Calculated properties

Task: estimate the r2SCAN+rVV10 result for ZrSnO3(0001) surface (R-3, No. 148).
Answer: surface energy 0.12 J/m2